formula & space group & theory & electronic density of states near the Fermi level (within about 0.2 eV) [states/eV per atom] & average Fermi velocity [10⁵ m/s] \\
\hline
tungsten monocarbide (WC) & P6₃mc & r²SCAN & 0.225 & 3.711 \\